{"compound": "hcp Mo", "method": "r2SCAN meta-GGA", "near-Fermi-level density of states (DOS, window half-width ≈ 0.2 eV) [states/eV per atom]": 1.158}
{"compound": "Hf4ZrCN4", "space_group": "R3m", "system": "-2% biaxial strain in the (0001) plane", "method": "DFT-LDA", "near-Fermi-level density of states (DOS, window half-width ≈ 0.2 eV) [states/eV per atom]": 0.290}
{"compound": "orthorhombic ordered Zr0.5Hf0.5Si0.5Ge0.5", "space_group": "Pmm2", "method": "GGA-PBEsol", "near-Fermi-level density of states (DOS, window half-width ≈ 0.2 eV) [states/eV per atom]": 0.379}
{"compound": "orthorhombic ordered Cd0.375Zn0.625", "space_group": "Pmm2", "system": "P = 3 GPa", "method": "AM05", "near-Fermi-level density of states (DOS, window half-width ≈ 0.2 eV) [states/eV per atom]": 0.251}
{"compound": "hexagonal CoGe", "space_group": "P6_3/mmc", "method": "DFT-LDA", "near-Fermi-level density of states (DOS, window half-width ≈ 0.2 eV) [states/eV per atom]": 0.892, "energy relative to the P213 phase [meV atom⁻¹]": 515.2}
{"compound": "NbSSe", "system": "freestanding sheet, uniaxially strained in-plane by +1.5%, normal to a shortest lattice vector", "method": "r2SCAN meta-GGA", "near-Fermi-level density of states (DOS, window half-width ≈ 0.2 eV) [states/eV per atom]": 0.891}
{"compound": "FeSe", "space_group": "P63/mmc", "system": "+0.75% uniaxial strain along [1-100]", "method": "DFT-LDA", "near-Fermi-level density of states (DOS, window half-width ≈ 0.2 eV) [states/eV per atom]": 1.103, "mean magnitude of the group velocity on the Fermi surface [10⁵ m/s]": 2.665, "DOS spin polarization near EF [%]": -28.46, "largest local spin magnetic moment μ_spin [Bohr magnetons]": 1.579}
{"compound": "NbSiC2", "space_group": "P63mc", "method": "RPBE", "near-Fermi-level density of states (DOS, window half-width ≈ 0.2 eV) [states/eV per atom]": 0.409}
{"compound": "Sc4CdPb", "space_group": "P-6m2", "system": "+3% uniaxial strain along [1-100]", "method": "DFT-LDA", "near-Fermi-level density of states (DOS, window half-width ≈ 0.2 eV) [states/eV per atom]": 1.390}
{"compound": "rhombohedral InAlNSb", "space_group": "R3m", "method": "r2SCAN meta-GGA", "near-Fermi-level density of states (DOS, window half-width ≈ 0.2 eV) [states/eV per atom]": 0.212}
{"compound": "cubic MgZrRuIn", "space_group": "F-43m", "method": "DFT-LDA", "near-Fermi-level density of states (DOS, window half-width ≈ 0.2 eV) [states/eV per atom]": 0.681, "mean magnitude of the group velocity on the Fermi surface [10⁵ m/s]": 3.947}
{"compound": "NiFe", "space_group": "P4/nmm", "method": "vdW-DF", "near-Fermi-level density of states (DOS, window half-width ≈ 0.2 eV) [states/eV per atom]": 0.864, "mean magnitude of the group velocity on the Fermi surface [10⁵ m/s]": 3.131, "DOS spin polarization near EF [%]": -50.08, "largest local spin magnetic moment μ_spin [Bohr magnetons]": 2.581, "experimental value": "Fe0.5Ni0.5 (alloy, Fm-3m): ordered moment = 2.54 μB (single crystal, for Fe, 300 K, disordered, neutron scattering)"}